Calculated properties

Formula	System	Theory	Remark	Result
reaction [Ru(H2O)6]³⁺ + NO2⁻ ⇌ [Ru(NO2)(H2O)5]²⁺ + H2O in aqueous solution	ligand, in any protonation state: nitrite	LC-ωPBE-D3(BJ)/SMD//B3LYP-D4 with no outer waters	the same calculation in ωB97M-V/SMD missed its lab check; the method's mean absolute error on like measurements is 8.8 log units	log10 of the binding constant at 25 °C 15.4
the aqueous equilibrium [Zn(H2O)6]²⁺ + SO3²⁻ ⇌ [Zn(SO3)(H2O)5] + H2O	ligand, in any protonation state: sulfite	PBE0-D3(BJ)/SMD//B3LYP-D4 with 12 explicit outer waters	the same calculation in ωB97M-V/SMD missed its lab check; the method's mean absolute error on like measurements is 2.2 log units	log10 of the binding constant at 25 °C 6.8
[In(C6H4O2)(H2O)4]^+ + C6H4O2^2- = [In(C6H4O2)2(H2O)2]^- + 2 H2O (aqueous)	ligand, in any protonation state: catecholate	r2SCAN-D4/SMD//B3LYP-D4 with 12 explicit outer waters	the same calculation in ωB97M-V/SMD missed its lab check; the method's mean absolute error on like measurements is 1.9 log units	log10 of the binding constant at 25 °C 12.9
reaction [Y(H2O)8]³⁺ + H3SiO4⁻ ⇌ [Y(H3SiO4)(H2O)7]²⁺ + H2O in aqueous solution	ligand, in any protonation state: silicate	ωB97M-V/SMD//B3LYP-D4 with 12 explicit outer waters	this method missed its lab check; the method's mean absolute error on like measurements is 1.8 log units	log10 of the binding constant at 25 °C 3.0; standard Gibbs energy of reaction at 25 °C -17.0 kJ/mol
the aqueous equilibrium [IrCl5(H2O)]²⁻ + Cl⁻ ⇌ [IrCl6]³⁻ + H2O	-	ωB97M-V/SMD//B3LYP-D4 with no outer waters	this method missed its lab check; the method's mean absolute error on like measurements is 8.1 log units	log10 of the binding constant at 25 °C -0.6; standard Gibbs energy of reaction at 25 °C 3.4 kJ/mol
the aqueous equilibrium [Al(H2O)6]³⁺ + C10H12N2O8⁴⁻ ⇌ [Al(C10H12N2O8)]⁻ + 6 H2O	ligand, in any protonation state: ethylenediaminetetraacetate	r2SCAN-D4/SMD//B3LYP-D4 with no outer waters	the same calculation in ωB97M-V/SMD missed its lab check; the method's mean absolute error on like measurements is 8.8 log units	log10 of the binding constant at 25 °C 63.7
reaction [Cu(H2O)4]⁺ + C4H4NO2⁻ ⇌ [Cu(C4H4NO2)(H2O)] + 3 H2O in aqueous solution	ligand, in any protonation state: succinimidate	ωB97M-V/SMD//B3LYP-D4 with 12 explicit outer waters	this method missed its lab check; the method's mean absolute error on like measurements is 1.8 log units; a structure keeps a stray imaginary mode	log10 of the binding constant at 25 °C 8.2; standard Gibbs energy of reaction at 25 °C -47.0 kJ/mol
[Ga(H2O)6]3+ + C3H6NO3- = [Ga(C3H6NO3)(H2O)4]2+ + 2 H2O (aqueous)	ligand, in any protonation state: L-serinate	PBE0-D3(BJ)/SMD//B3LYP-D4 with 12 explicit outer waters	the same calculation in ωB97M-V/SMD missed its lab check; the method's mean absolute error on like measurements is 2.2 log units	log10 of the binding constant at 25 °C 11.4
displacement of 3 H2O from aqueous [Y(H2O)8]³⁺ by one C4H4O6²⁻ ion to form [Y(C4H4O6)(H2O)5]⁺	ligand, in any protonation state: L-tartrate	PBE0-D3(BJ)/SMD//B3LYP-D4 with 12 explicit outer waters	the same calculation in ωB97M-V/SMD missed its lab check; the method's mean absolute error on like measurements is 2.2 log units	log10 of the binding constant at 25 °C 11.2
[In(H2O)6]3+ + C2H4NO2- = [In(C2H4NO2)(H2O)4]2+ + 2 H2O (aqueous)	ligand, in any protonation state: acetohydroxamate	ωB97M-V/C-PCM//B3LYP-D4 with no outer waters	the same calculation in ωB97M-V/SMD missed its lab check	log10 of the binding constant at 25 °C 33.9
binding of C4H2O4²⁻ to [Co(H2O)6]²⁺ yielding [Co(C4H2O4)(H2O)5] + H2O in aqueous solution	ligand, in any protonation state: maleate	ωB97M-V/SMD//B3LYP-D4 with no outer waters	this method missed its lab check; the method's mean absolute error on like measurements is 8.1 log units	log10 of the binding constant at 25 °C 10.9; standard Gibbs energy of reaction at 25 °C -62.3 kJ/mol
[Mn(H2O)6]²⁺(aq) + C3H4N2(aq) ⇌ [Mn(C3H4N2)(H2O)5]²⁺(aq) + H2O	ligand, in any protonation state: pyrazole	r2SCAN-D4/SMD//B3LYP-D4 with no outer waters	the same calculation in ωB97M-V/SMD missed its lab check; the method's mean absolute error on like measurements is 8.8 log units	log10 of the binding constant at 25 °C 1.3
aqueous complexation reaction [Ga(NH2OH)(H2O)5]3+ + NH2OH = [Ga(NH2OH)2(H2O)4]3+ + H2O	ligand, in any protonation state: hydroxylamine	LC-ωPBE-D3(BJ)/SMD//B3LYP-D4 with no outer waters	the same calculation in ωB97M-V/SMD missed its lab check; the method's mean absolute error on like measurements is 8.8 log units	log10 of the binding constant at 25 °C 5.8
reaction [Fe(H2O)6]³⁺ + NCS⁻ ⇌ [Fe(NCS)(H2O)5]²⁺ + H2O in aqueous solution	ligand, in any protonation state: thiocyanate	r2SCAN-D4/SMD//B3LYP-D4 with 12 explicit outer waters	the same calculation in ωB97M-V/SMD missed its lab check; the method's mean absolute error on like measurements is 1.9 log units	log10 of the binding constant at 25 °C 4.4
[Pt(NH3)(H2O)3]²⁺(aq) + NH3(aq) ⇌ [Pt(NH3)2(H2O)2]²⁺(aq) + H2O	-	ωB97M-V/SMD//B3LYP-D4 with 12 explicit outer waters	this method missed its lab check; the method's mean absolute error on like measurements is 1.8 log units	log10 of the binding constant at 25 °C 12.2; standard Gibbs energy of reaction at 25 °C -69.6 kJ/mol
aqueous complexation reaction [Co(H2O)6]3+ + C6H5N3 = [Co(C6H5N3)(H2O)5]3+ + H2O	ligand, in any protonation state: benzotriazole	r2SCAN-D4/SMD//B3LYP-D4 with no outer waters	the same calculation in ωB97M-V/SMD missed its lab check; the method's mean absolute error on like measurements is 8.8 log units	log10 of the binding constant at 25 °C 6.3
reaction [Fe(H2O)6]³⁺ + C2H3N4⁻ ⇌ [Fe(C2H4N4)(OH)(H2O)4]²⁺ + H2O in aqueous solution	ligand, in any protonation state: 3-amino-1,2,4-triazole	PBE0-D3(BJ)/SMD//B3LYP-D4 with 12 explicit outer waters	the same calculation in ωB97M-V/SMD missed its lab check; the method's mean absolute error on like measurements is 2.2 log units	log10 of the binding constant at 25 °C 12.8
the aqueous equilibrium [Cd(H2O)7]²⁺ + NH2OH ⇌ [Cd(NH2OH)(H2O)5]²⁺ + 2 H2O	ligand, in any protonation state: hydroxylamine	LC-ωPBE-D3(BJ)/SMD//B3LYP-D4 with no outer waters	the same calculation in ωB97M-V/SMD missed its lab check; the method's mean absolute error on like measurements is 8.8 log units	log10 of the binding constant at 25 °C 3.9
ligand-exchange equilibrium [Cd(H2O)7]²⁺ + C2H3N3 ⇌ [Cd(C2H3N3)(H2O)5]²⁺ + 2 H2O in water	ligand, in any protonation state: 1,2,4-triazole	DLPNO-CCSD(T)/CBS//B3LYP-D4 plus ωB97M-V/SMD solvation with no outer waters	the same calculation in ωB97M-V/SMD missed its lab check; the method's mean absolute error on like measurements is 9.5 log units	log10 of the binding constant at 25 °C 3.0
reaction [Fe(CN)2(H2O)4]⁺ + CN⁻ ⇌ [Fe(CN)3(H2O)3] + H2O in water	ligand, in any protonation state: cyanide	ωB97M-V/C-PCM//B3LYP-D4 with no outer waters	the same calculation in ωB97M-V/SMD missed its lab check	log10 of the binding constant at 25 °C 16.5
reaction [Cu(C2H7NO)(H2O)2]⁺ + C2H7NO ⇌ [Cu(C2H7NO)2]⁺ + 2 H2O in water	ligand, in any protonation state: ethanolamine	PBE0-D3(BJ)/SMD//B3LYP-D4 with no outer waters	the same calculation in ωB97M-V/SMD missed its lab check; the method's mean absolute error on like measurements is 8.8 log units	log10 of the binding constant at 25 °C 8.8
reaction [Ni(H3SiO4)(H2O)5]⁺ + H3SiO4⁻ ⇌ [Ni(H3SiO4)2(H2O)4] + H2O in water	ligand, in any protonation state: silicate	ωB97M-V/C-PCM//B3LYP-D4 with no outer waters	the same calculation in ωB97M-V/SMD missed its lab check	log10 of the binding constant at 25 °C 10.6
[Ag(H2O)5]^+ + SO4^2- = [Ag(SO4)(H2O)3]^- + 2 H2O (aqueous)	ligand, in any protonation state: sulfate	r2SCAN-D4/SMD//B3LYP-D4 with no outer waters	the same calculation in ωB97M-V/SMD missed its lab check; the method's mean absolute error on like measurements is 8.8 log units; a structure keeps a stray imaginary mode	log10 of the binding constant at 25 °C 7.4
[Cu(C3H4N2)(H2O)5]²⁺(aq) + C3H4N2(aq) ⇌ [Cu(C3H4N2)2(H2O)4]²⁺(aq) + H2O	ligand, in any protonation state: pyrazole	ωB97M-V/SMD//B3LYP-D4 with no outer waters	this method missed its lab check; the method's mean absolute error on like measurements is 8.1 log units	log10 of the binding constant at 25 °C 3.5; standard Gibbs energy of reaction at 25 °C -20.0 kJ/mol
aqueous complex formation ([Fe(H2O)6]^2+ + C6H4N3^- = [Fe(C6H4N3)(H2O)5]^+ + H2O)	ligand, in any protonation state: benzotriazole	ωB97M-V/SMD//B3LYP-D4 with no outer waters	this method missed its lab check; the method's mean absolute error on like measurements is 8.1 log units	log10 of the binding constant at 25 °C 5.7; standard Gibbs energy of reaction at 25 °C -32.3 kJ/mol
the aqueous equilibrium [Sr(H2O)9]²⁺ + HPO4²⁻ ⇌ [Sr(HPO4)(H2O)7] + 2 H2O	ligand, in any protonation state: phosphate	ωB97M-V/SMD//B3LYP-D4 with no outer waters	this method missed its lab check; the method's mean absolute error on like measurements is 8.1 log units	log10 of the binding constant at 25 °C 7.7; standard Gibbs energy of reaction at 25 °C -44.0 kJ/mol
[In(H2O)6]³⁺(aq) + S2O3²⁻(aq) ⇌ [In(S2O3)(H2O)5]⁺(aq) + H2O	ligand, in any protonation state: thiosulfate	DLPNO-CCSD(T)/CBS//B3LYP-D4 plus ωB97M-V/SMD solvation with no outer waters	the same calculation in ωB97M-V/SMD missed its lab check; the method's mean absolute error on like measurements is 9.5 log units	log10 of the binding constant at 25 °C 19.8
the aqueous equilibrium [Ce(H2O)8]³⁺ + C10H12N2O8⁴⁻ ⇌ [Ce(C10H12N2O8)(H2O)2]⁻ + 6 H2O	ligand, in any protonation state: ethylenediaminetetraacetate	ωB97M-V/C-PCM//B3LYP-D4 with no outer waters	the same calculation in ωB97M-V/SMD missed its lab check	log10 of the binding constant at 25 °C 65.1
aqueous equilibrium [Sn(H2O)6]⁴⁺ + Cl⁻ ⇌ [SnCl(H2O)5]³⁺ + H2O	-	r2SCAN-D4/SMD//B3LYP-D4 with 12 explicit outer waters	the same calculation in ωB97M-V/SMD missed its lab check; the method's mean absolute error on like measurements is 1.9 log units	log10 of the binding constant at 25 °C 4.5
[Ni(H2O)6]²⁺(aq) + C5H5N(aq) ⇌ [Ni(C5H5N)(H2O)5]²⁺(aq) + H2O	ligand, in any protonation state: pyridine	LC-ωPBE-D3(BJ)/SMD//B3LYP-D4 with no outer waters	the same calculation in ωB97M-V/SMD missed its lab check; the method's mean absolute error on like measurements is 8.8 log units	log10 of the binding constant at 25 °C 4.8
aqueous equilibrium [Ru(H2O)6]³⁺ + C6H6NO6³⁻ ⇌ [Ru(C6H6NO6)(H2O)2] + 4 H2O	ligand, in any protonation state: nitrilotriacetate	LC-ωPBE-D3(BJ)/SMD//B3LYP-D4 with no outer waters	the same calculation in ωB97M-V/SMD missed its lab check; the method's mean absolute error on like measurements is 8.8 log units	log10 of the binding constant at 25 °C 57.6
stepwise complex formation equilibrium [AuBr3(H2O)] + Br⁻ ⇌ [AuBr4]⁻ + H2O in aqueous medium	-	ωB97M-V/SMD//B3LYP-D4 with 12 explicit outer waters plus a DLPNO-CCSD(T) correction found without them	the same calculation in ωB97M-V/SMD missed its lab check; the method's mean absolute error on like measurements is 2.3 log units	log10 of the binding constant at 25 °C 8.0